Simulation summary

An H atom (neighbours Zn at 1.82 Å (which has 4 O); nearest O at 2.52 and 2.54 Å) with the most spin in its sphere at interstitial H (charge 0; as H on metal; nearest metals Zn at 1.8 Å, Ga at 2.7 Å, Zn at 2.8 Å, Ga at 3.1 Å and Ga at 3.2 Å) in amorphous InGaZnO4 quenched at 3 K/ps was studied in LAK on r2SCAN geometries (remark: a learned potential made the glass; this form is never the stable one in HSE06), where its isotropic hyperfine constant A_iso of ¹H equals 1157 MHz, its smallest-magnitude principal value of the ¹H hyperfine tensor equals 1156 MHz, its ¹H hyperfine coupling tensor principal component (intermediate in magnitude) equals 1158 MHz and its ¹H hyperfine coupling tensor principal component (largest in magnitude) equals 1159 MHz.